PET-OMat-S (machine-learned potential) predicts that NiLa4O8 (Cmmm, orthorhombic) (ε_[001] = +0.5%, uniaxial) has a V/N of 14.0 Å³/atom.